crystal & symmetry & system & method & remark & result \\
\hline
ordered CdPtSi0.25Ge0.75 & #6 & - & PET-OMAD-S (machine-learned potential) & doubtful: it relaxed to a cell whose proportions differ from the given one's by over 8% & transverse speed of sound in a polycrystal 1.531 km/s; elastic Debye temperature 199.7 K \\
tetragonal CsO2 & I4/mmm & Rb substituting for Cs, 1 in 8 & r2SCAN & - & substitution energy 0.1 eV \\